DFT results

Calculations on the gas-phase dissociation Ge(SiMe3)Cl3 → Ge(SiMe3)Cl2 + Cl with PBE0-D3(BJ)//ωB97X-D3(BJ) (remark: not checked against measurements) yield a bond dissociation energy at 0 K of 3.86 eV.
Calculations on the reaction Si-N + NH3 → Si-NH2 + H-N of one molecule with one Si-N bond in amorphous Si₃₆N₂₂C₂₈H₅₄ (SiCN:H, [H] = 39 at.%) (single bond of length 1.77 Å chosen for a low saddle-point energy, nearest neighbours 3 N and 1 C for the attacked Si and 3 Si for the leaving N, angles to the bond at the latter 118° and 122°) with r2SCAN on r2SCAN+rVV10 geometries (remark: barely checked against measurements; the glass is a bond-switching model; probably about 0.2 eV too low, to judge by coupled cluster on molecules) yield a barrier height ΔE‡ relative to the infinitely separated molecule and glass of 1.05 eV and a reaction barrier measured from the molecule's most stable state beside the bond of 1.26 eV.
With HSE06-D3(BJ)//r2SCAN+rVV10, we obtain for the etch step (*Si)SiF3 + H2O(g) → *SiH + SiF3(OH)(g) (H2O breaking the last Si-Si back bond; once the site has reacted with 2 F2) on fluorine-terminated silicon (111) with one Si-F bond per top-layer atom (simulation cell of 1.15 nm²) (remark: an adsorbed atom starts beneath the surface; its k-points omit Γ, so the gap may be too wide) a calculated electronic gap of the starting thin slab model, counting surface states of 1.94 eV, a highest occupied orbital energy of the initial slab on the absolute vacuum scale of -7.45 eV and a slab LUMO energy vs. vacuum before the reaction step of -5.51 eV.
Calculations on a free-standing (110) film of 8 cation layers cut from monoclinic (P21/c) Hf0.5Zr0.5O2 (Hf and Zr in alternate planes, with 2 H2O taken up on each face per 38 Å² cell) with one-shot HSE06 on r2SCAN+rVV10 orbitals and geometries (remark: not checked against measurements; sensitive to the arrangement of H) yield a change in ionization potential relative to the bare film (from the bulk VBM, averaged over both surfaces) of -0.32 eV.
Calculations on solid Hf(C15H27NSi)(C5H5)(Me) (C15H27NSi has SMILES Cc1c(C)c(C)[c-]([Si](C)(C)[N-]C(C)(C)C)c1C) (molecular crystal, space group Pna21, 4 formula units per primitive cell, hypothetical packing copied from the Zr analogue, an ordered model of a disordered crystal) with r2SCAN-D4//rev-vdW-DF2 (remark: the same calculation in rev-vdW-DF2 missed its lab check on differences between like compounds) yield a static sublimation energy without vibrational contributions of 106.9 kJ/mol, an estimated sublimation enthalpy ΔH_sub at 298 K (static ΔE_sub − 2RT) of 102.0 kJ/mol and a DFT-D4 dispersion term in the electronic sublimation energy of 77.2 kJ/mol.
Calculations on the Nᵢ defect in Nb (columbium) (No. 229) (lowest-energy site, N coordinated by 6 Nb) with DFT (r2SCAN) yield a smallest ħω of the three localized N modes in a rigid host lattice of 55 meV, a N vibrational energy ħω (middle of three modes, frozen host lattice) of 55 meV and a vibrational quantum hν of N in a rigid host (stiffest of three modes) of 85 meV.
With PBE0-D3(BJ)/SMD//B3LYP-D4, we obtain for Si-C bond scission in Si(OH)₃-CH₃ (low-k SiCOH cluster model) by aqueous OH⁻ in the presence of N(CH₃)₄⁺ (associative route in 1 M pre-associated etchant with 3 extra explicit solvent waters) (remark: this method missed its lab check; the change with temperature is unreliable; B3LYP-D4 and ωB97M-V disagree, so the saddle may be misplaced) a log10 of the Eyring rate constant per bond (s⁻¹) at 80 °C and 1 M preassociated etchant of -6.6.
Calculations on the gas-phase dissociative electron attachment e⁻ + PdCpF → PdCp⁻ (rearranged) + F with r2SCAN-D4//ωB97X-D3(BJ) (remark: not checked against measurements; a ground state's spin is unsure) yield a thermodynamic energy threshold E_thr at 0 K of 2.78 eV.
With PBEsol ΔSCF on r2SCAN+rVV10 geometries, we obtain for a C atom (in CH3; bonded to 3 H, and to Si of the surface) of reacted GaMe3 (split into C2H6Ga (on O) and CH3 (on Si)) on a-SiO₂ (4.1 Si-CH₃/nm²) (at a coverage of 0.69/nm²) (remark: not checked against measurements; one small patch, and a learned potential made the glass; other products may be lower) a C 1s BE shift relative to C coordinated to 3 H and one Ga in trimethylgallium (TMG) vapor of -0.41 eV.
With optB88-vdW//rev-vdW-DF2, we obtain for HCOO* dissociation to CO₂* + H* at the (321) surface of molybdenum (remark: not checked against measurements) a reaction energy with each species adsorbed separately of -0.34 eV.
Calculations on a-In-Ga-Zn-O (In:Ga:Zn = 10:1:1) containing an F_i defect (site of a twofold-coordinated fluoride anion at charge -1, F–In distances of 2.07 and 2.21 Å, Fermi energy at the conduction band edge, with respect to ½F₂) with HISS (remark: a learned potential made the glass; not checked against measurements; one site in one model) yield a formation energy in charge state -1 of -3.78 eV.
Calculations on Cu/Cu(111), single adatom at an A-type step with alternating Cu and Si edge atoms with r2SCAN+rVV10 (remark: the added element's arrangement is assumed) yield a closest Cu contact distance at the base of the step of 2.34 Å, a Bader charge at the step's foot of 0.00 e and an absolute value of the Hirshfeld magnetic moment at the step's foot of 0.00 μ_B.
Calculations on dissociative splitting of N₂(ads) to 2 N(ads) over Al-terminated Al₃Ta (110) with r2SCAN+rVV10//rev-vdW-DF2 (remark: the same calculation in rev-vdW-DF2 missed its lab check) yield a reaction barrier measured from the adsorbed reactant of 0.19 eV and a transition-state energy relative to the gas-phase reactant of 0.17 eV.
With rev-vdW-DF2, we obtain for a single MoS₂ sheet placed on a single polar sheet of CuInP₂S₆ (2×2 on 1×1 unit cells, mismatch taken up by the polar layer, its dipole directed away from MoS₂, which is on the side opposite the Cu atoms) (remark: not checked against measurements) a VBM relative to the vacuum level above of -6.168 eV and an E_C − E_vac,top of -5.308 eV.
Calculations on aqueous acid attack by H₃O⁺ on cluster-modeled SiO₂ (Si(OH)₃-OSi(OH)₃) with hydrolytic Si-O bond rupture (no further explicit waters, etchant at 1 mol/L, associative path) with PBE0-D3(BJ)/SMD//B3LYP-D4 (remark: this method missed its lab check; with so few waters the separated reactants lie too high, so the etchant seems too reactive) yield a G_rel of the reactant complex (RC) at 25 °C, with the infinitely separated reactants set to zero of -25.8 kJ/mol, a Gibbs free energy change at 25 °C from the separated reactants to transition state 1 (Si-O bond-forming step) of 72.3 kJ/mol, a ΔG(INT) vs. separated reactants (adduct, 25 °C) of 50.5 kJ/mol, a ΔG_TS2 relative to the free reactants (Si-O breaking, T = 25 °C) of 59.6 kJ/mol and a ΔG_PC relative to isolated reactants (T = 25 °C) of 19.3 kJ/mol.
Calculations on the reaction Al(NMe2)2* + F* + HNMe2(g) → Al(NMe2)3* + HF(g) at a top Al atom (originally bonded to 4 F and 2 O) on amorphous AlOF (in a rebuilt form of the surface, 1.39 nm² cell) with rev-vdW-DF2//r2SCAN+rVV10 (remark: not checked against measurements; a state may be metastable; one site of one small amorphous model) yield a ligand uptake energy (negative = exothermic) of 3.08 eV.